Calculated properties

Within r²SCAN with HSE06's shift, amorphous 95.8TiO2–4.2Nb2O5 (mol%) (remark: a learned potential made the glass) is found to have a calculated Tauc gap of 3.937 eV and a n at 633 nm of 2.436.
amorphous 62.1SnO2–19.3Al2O3–18.6In2O3 (mol%) was studied in r²SCAN with HSE06's shift (remark: a learned potential made the glass), where its calculated Tauc gap equals 2.632 eV and its n at 633 nm equals 1.982.
Within r²SCAN with HSE06's shift, amorphous Ge12Sb11Te50Se27 (remark: a learned potential made the glass; this method failed a lab check: Tauc gap, between like materials) is found to have a calculated Tauc gap of 0.834 eV.
amorphous 34.8Ta2O5–51.9TiO2–13.3La2O3 (mol%) was studied in r²SCAN with HSE06's shift (remark: a learned potential made the glass), where its calculated Tauc gap equals 4.335 eV and its n at 633 nm equals 2.162.
amorphous 49.1In2O3–32.7Ga2O3–18.2WO3 (mol%) was studied in r²SCAN with HSE06's shift (remark: a learned potential made the glass), where its calculated Tauc gap equals 3.208 eV and its n at 633 nm equals 2.042.
amorphous Si52Ge48 oxide was studied in r²SCAN with HSE06's shift (remark: a learned potential made the glass), where its calculated Tauc gap equals 5.683 eV and its n at 633 nm equals 1.517.
amorphous As39Te33Se28 was studied in r²SCAN with HSE06's shift (remark: a learned potential made the glass; this method failed a lab check: Tauc gap, between like materials), where its calculated Tauc gap equals 0.964 eV.
Within r²SCAN with HSE06's shift, amorphous Ta57Ga31Hf12 oxide (remark: a learned potential made the glass) is found to have a calculated Tauc gap of 4.942 eV and a n at 633 nm of 2.011.
amorphous 62.8ZrO2–24.5HfO2–6.4La2O3–6.4TiO2 (mol%) was studied in r²SCAN with HSE06's shift (remark: a learned potential made the glass), where its calculated Tauc gap equals 4.709 eV and its n at 633 nm equals 2.175.
Within r²SCAN with HSE06's shift, amorphous Hf73Si15Bi12 oxide (remark: a learned potential made the glass) is found to have a calculated Tauc gap of 4.741 eV and a n at 633 nm of 2.052.
amorphous Ti62Ta38 oxide was studied in r²SCAN with HSE06's shift (remark: a learned potential made the glass), where its calculated Tauc gap equals 4.071 eV and its n at 633 nm equals 2.319.
Within r²SCAN with HSE06's shift, amorphous 46Ta2O5–54ZrO2 (mol%) (remark: a learned potential made the glass) is found to have a calculated Tauc gap of 4.769 eV and a n at 633 nm of 2.139.
amorphous As29In17Se54 was studied in r²SCAN with HSE06's shift (remark: a learned potential made the glass; this method failed a lab check: Tauc gap, between like materials), where its calculated Tauc gap equals 1.412 eV.
amorphous 79HfO2–9.2SiO2–9.2ZrO2–2.6Ta2O5 (mol%) was studied in r²SCAN with HSE06's shift (remark: a learned potential made the glass), where its calculated Tauc gap equals 5.174 eV and its n at 633 nm equals 2.086.
amorphous 44.2Y2O3–45SiO2–10.9Al2O3 (mol%) was studied in r²SCAN with HSE06's shift (remark: a learned potential made the glass), where its calculated Tauc gap equals 5.915 eV and its n at 633 nm equals 1.810.
Within r²SCAN with HSE06's shift, amorphous 76.7SiO2–11.1B2O3–12.2ZnO (mol%) (remark: a learned potential made the glass) is found to have a calculated Tauc gap of 6.186 eV and a n at 633 nm of 1.482.
amorphous Ge30Sb8Se35Te27 was studied in r²SCAN with HSE06's shift (remark: a learned potential made the glass; this method failed a lab check: Tauc gap, between like materials), where its calculated Tauc gap equals 0.886 eV.
Within r²SCAN with HSE06's shift, amorphous Hf86Zr8Al6 oxide (remark: a learned potential made the glass) is found to have a calculated Tauc gap of 5.417 eV and a n at 633 nm of 2.099.
amorphous 93.6HfO2–6.4Al2O3 (mol%) was studied in r²SCAN with HSE06's shift (remark: a learned potential made the glass), where its calculated Tauc gap equals 5.414 eV and its n at 633 nm equals 2.068.
amorphous 83.7SiO2–16.3B2O3 (mol%) was studied in r²SCAN with HSE06's shift (remark: a learned potential made the glass), where its calculated Tauc gap equals 8.072 eV and its n at 633 nm equals 1.469.
amorphous La43Al37Hf20 oxide was studied in r²SCAN with HSE06's shift (remark: a learned potential made the glass), where its calculated Tauc gap equals 5.593 eV and its n at 633 nm equals 1.928.
amorphous 51Ta2O5–49Nb2O5 (mol%) was studied in r²SCAN with HSE06's shift (remark: a learned potential made the glass), where its calculated Tauc gap equals 4.303 eV and its n at 633 nm equals 2.141.
amorphous Ge28As26Sb15Se31 was studied in r²SCAN with HSE06's shift (remark: a learned potential made the glass; this method failed a lab check: Tauc gap, between like materials), where its calculated Tauc gap equals 0.707 eV.
amorphous 70.2HfO2–23.4BaO–6.4Al2O3 (mol%) was studied in r²SCAN with HSE06's shift (remark: a learned potential made the glass), where its calculated Tauc gap equals 5.664 eV and its n at 633 nm equals 1.934.
Within r²SCAN with HSE06's shift, amorphous 62SiO2–29GeO2–9CaO (mol%) (remark: a learned potential made the glass) is found to have a calculated Tauc gap of 5.842 eV and a n at 633 nm of 1.532.
amorphous 77HfO2–23SiO2 (mol%) was studied in r²SCAN with HSE06's shift (remark: a learned potential made the glass), where its calculated Tauc gap equals 5.690 eV and its n at 633 nm equals 1.951.
amorphous Si63Ca37 oxynitride with 36% N was studied in r²SCAN with HSE06's shift (remark: a learned potential made the glass), where its calculated Tauc gap equals 5.128 eV and its n at 633 nm equals 1.765.
Within r²SCAN with HSE06's shift, amorphous 27.9Al2O3–52.9SiO2–19.1B2O3 (mol%) (remark: a learned potential made the glass) is found to have a calculated Tauc gap of 6.736 eV and a n at 633 nm of 1.512.
amorphous Sb23Ge9In5Se63 was studied in r²SCAN with HSE06's shift (remark: a learned potential made the glass; this method failed a lab check: Tauc gap, between like materials), where its calculated Tauc gap equals 1.557 eV.
Within r²SCAN with HSE06's shift, amorphous Al0.48Hf0.26Mg0.21Si0.05O0.727N0.549 (remark: a learned potential made the glass) is found to have a calculated Tauc gap of 3.916 eV and a n at 633 nm of 2.001.
Within r²SCAN with HSE06's shift, amorphous 39.7Y2O3–41.3TiO2–19Al2O3 (mol%) (remark: a learned potential made the glass) is found to have a calculated Tauc gap of 4.527 eV and a n at 633 nm of 2.009.
Within r²SCAN with HSE06's shift, amorphous Hf0.5La0.34Al0.16O1.251N0.333 (remark: a learned potential made the glass) is found to have a calculated Tauc gap of 3.985 eV and a n at 633 nm of 2.160.